| Formula | System | Functional | Remark | Base-10 logarithm of the TiN(100)-to-SiO₂ uptake rate ratio at 250 °C | Base-10 logarithm of the TiN(100)-to-SiO₂ uptake rate ratio at 550 °C |
|---|---|---|---|---|---|
| TiN(100) (bare) versus OH-terminated a-SiO₂ at 4.1 per nm² | initial uptake of MoCl5 after the inhibitor 3-hexyne (100 Pa; a full layer wherever it stays), precursor at 10 Pa | transition-state theory on rev-vdW-DF2//r2SCAN+rVV10 (no better than guessing on published processes) | this method missed its lab check on sticking probabilities; first steps on ideal surfaces, not a film's selectivity; one patch of a glass that a learned potential made; the slab has a lower form; this approach missed its lab check on selectivity; uptake on SiO2 may be too low; uptake on TiN(100) is rough | 2.0 | 2.8 |